DFT results

compound & space group & case & functional & E$_{surf}$ [J/m^2] \\
\hline
hexagonal Co-Ag compound CoAg(11$\bar{2}$0) & P$\bar{6}$m2 & 9.3 Å slab & EAM (force field) & 1.23 \\